Calculated properties

We ran DFT-PBE on Hf-site Lu (LuHf) in HfTaNbC3 (P3m1, No. 156) (substitution level 1/4) (remark: doubtful) and found that its substitution energy is 0.7 eV.

We ran DFT (r2SCAN) on Sn substituting for Sb (site 3 of 6) in Ga7AsSb6 (Cm) (1 in 18) and found that its substitution energy is 0.9 eV.

When N-site O (ON) in HfWN2 (P-6m2, No. 187) (substitution level 1/18) is calculated with DFT (r2SCAN) (remark: doubtful: it includes the strain energy of another functional's geometry), the substitution energy is -0.4 eV.

When Cu-site Fe (FeCu) in TiCuAl4 (Cmmm, No. 65) (substitution level 1/4) is calculated with DFT-PBEsol, the substitution energy is -0.8 eV.

We ran DFT-PBEsol on Cd substituting for Ga in wurtzite GaP (P63mc) (under -0.75% of biaxial strain in the (0001) plane, 1 in 18) and found that its substitution energy is 1.5 eV.

We ran DFT-PBE on Cu-site Pb (PbCu) in CaCuP (P63/mmc, No. 194) (substitution level 1/8) and found that its substitution energy is 2.7 eV.

We ran MACE-MPA-0 (machine-learned potential) on Li-site Co (CoLi) in LiSrSbS3 (P21/c, No. 14) (substitution level 1/4) and found that its substitution energy is 2.8 eV.

When N-site O (ON) in MoN (P63/mmc, No. 194) (substitution level 1/16) is calculated with DFT-PBEsol, the substitution energy is -0.3 eV.

We ran WC on In-site Sn (SnIn) (next to 2 As, 1 P and 1 Sb) in In6SbAs2P3 (P31m, No. 157) (substitution level 1/18) (remark: doubtful: it includes the strain energy of another functional's geometry) and found that its substitution energy is 0.6 eV.

We ran DFT-PBE on F substituting for O (next to 1 Fe and 2 Nb) in FeNbO4 (Cmmm) (1 in 24) and found that its substitution energy is -1.0 eV.

We ran DFT-PBE on Te substituting for Sb in CuPt-ordered In2AsSb (R3m) (1 in 7) and found that its substitution energy is -0.3 eV.

We ran DFT-PBE on Mg-site Li (LiMg) in Mg3NH3 (Pm-3m, No. 221) (substitution level 1/12) (remark: doubtful: it includes the strain energy of another functional's geometry) and found that its substitution energy is 1.8 eV.

When As substituting for S in WSSe (P-3m1) (1 in 8) is calculated with DFT-PBE (remark: doubtful: it includes the strain energy of another functional's geometry), the substitution energy is 1.9 eV.

We ran PET-OMat-S (machine-learned potential) on Hg substituting for Al in Ti4AlGeC2 (P-6m2) (under -1.2% of biaxial strain in the (0001) plane (on the ordered crystal's own axes), 1 in 4) and found that its substitution energy is 0.7 eV.

We ran PW91 on N-site C (CN) in rock-salt TiN (substitution level 1/16) (remark: doubtful: it includes the strain energy of another functional's geometry) and found that its substitution energy is 1.5 eV.

We ran SevenNet-0 (machine-learned potential) on Cu-site Cd (CdCu) in L12 AlCu3 (substitution level 1/24) and found that its substitution energy is 0.6 eV.

When O-site N (NO) (site 1 of 2) in Cs3TaO8 (I-42m, No. 121) (substitution level 1/16) is calculated with WC (remark: doubtful: it includes the strain energy of another functional's geometry), the substitution energy is 2.3 eV.

We ran DFT (LDA) on Ta-site Nb (NbTa) in TaMoSe4 (P-6m2, No. 187) (substitution level 1/4) (remark: doubtful: it includes the strain energy of another functional's geometry) and found that its substitution energy is -0.3 eV.

We ran SevenNet-0+D3(BJ) (machine-learned potential) on As-site Sn (SnAs) (site 3 of 3) in Al6PAs3Sb2 (P1, No. 1) (substitution level 1/6) and found that its substitution energy is 1.5 eV.

We ran DFT (r2SCAN) on S substituting for N (site 2 of 4) in Si2GeN4 (P21/m) (1 in 16) (remark: doubtful: it includes the strain energy of another functional's geometry) and found that its substitution energy is 4.9 eV.

When As substituting for Se in Mg6S5Se (P3m1) (1 in 4) is calculated with DFT-PBEsol, the substitution energy is 2.8 eV.

We ran SevenNet-l3i5 (machine-learned potential) on N-site S (SN) (next to 2 Nb and 4 Ti) in Ti4NbN5 (C2/m, No. 12) (substitution level 1/15) and found that its substitution energy is 1.8 eV.

When Te-site Se (SeTe) in ordered Cd0.75Hg0.25Te (P-43m, No. 215) (substitution level 1/16) is calculated with DFT-PBEsol, the substitution energy is -0.2 eV.

When Sn substituting for Al (site 3 of 3) in GaAl3B2N6 (Cm) (1 in 9) is calculated with DFT (LDA) (remark: doubtful: it includes the strain energy of another functional's geometry), the substitution energy is 6.4 eV.

We ran DFT (r2SCAN) on Mg-site Sb (SbMg) in MgHg2STe2 (P3m1, No. 156) (substitution level 1/4) and found that its substitution energy is 3.3 eV.

We ran DFT (r2SCAN) on N-site C (CN) (site 2 of 4) in Sc5AlN6 (P2/m, No. 10) (substitution level 1/12) and found that its substitution energy is 4.3 eV.

When B substituting for Si (site 2 of 4) in Si6CGe5 (Pmm2) (1 in 12) is calculated with DFT-PBE (remark: doubtful), the substitution energy is 1.5 eV.

We ran PET-OMat-S (machine-learned potential) on Si-site Ga (GaSi) (next to 4 Si and 4 Ti) in ordered Zr0.25Ti0.75Si2 (Amm2, No. 38) (substitution level 1/24) and found that its substitution energy is 0.2 eV.

We ran DFT (LDA) on Zn-site Mg (MgZn) (12-fold site) in Ag5Zn8 (I-43m, No. 217) (substitution level 1/16) (remark: doubtful: it includes the strain energy of another functional's geometry) and found that its substitution energy is -0.4 eV.

We ran SevenNet-l3i5 (machine-learned potential) on Ti substituting for Ga (next to 4 Sb) in In2Ga2AsSb3 (P1) (1 in 8) and found that its substitution energy is 0.5 eV.

We ran DFT-PBE on C-site P (PC) in TiTaC2 (R-3m, No. 166) (substitution level 1/14) (remark: doubtful: it includes the strain energy of another functional's geometry) and found that its substitution energy is 1.5 eV.

We ran PET-MAD-S 1.6 (machine-learned potential) on Ta-site Bi (BiTa) in TaWS4 (P-6m2, No. 187) (substitution level 1/4) (remark: doubtful: it includes the strain energy of another functional's geometry) and found that its substitution energy is 5.3 eV.